First-principles data

compound & symmetry & case & method & remark & result \\
\hline
AlN & P63mc & Cr on Al's site at the threading edge (a-type) dislocation, Burgers vector 1/3⟨11-20⟩, line along [0001], glide plane (1-100), core structure: 4 ring, one defect per 10.0 Å of line & r²SCAN & - & distance between Cr and its closest neighboring atom at the core, charge 0 2.07 Å; Löwdin charge on Cr at the dislocation core in charge state 0 1.36 e; Hirshfeld μ(Cr), core site, charge state 0 2.85 Bohr magnetons; lowest-energy site to core center distance (q = 0) 0.2 Å; percentage excess in Voronoi volume, in the pristine core, at its preferred site in charge state 0 8.5 % \\
single interstitial Nb atom in a-Ti42Si8N50 & - & relaxed from the largest voids, mean over sites & r²SCAN & a learned potential made the glass & Bader effective charge of Nb at its stable site, positive for electron loss 1.41 e; Bader volume of Nb at rest 14.3 Å³; local moment on the Nb atom at its resting site 0 Bohr magnetons; distance from Nb to its nearest neighbor at rest 2.09 Å \\
elementary step Al(C2H5)3Cl* + * → Al(C2H5)2Cl* + C2H5* on Al-terminated NiAl(100) & - & - & r2SCAN+rVV10//rev-vdW-DF2 & this method puts whole depositions too far uphill & ΔEr (each adsorbed species calculated separately) -0.92 eV \\
Co & Fm-3m & Cu-C pair (Cu on Co's site and interstitial C), 108-site supercell & r²SCAN & not checked against measurements; r2SCAN overstates cobalt's moment & binding energy of the lowest-energy configuration found (positive = attractive) 0.055 eV \\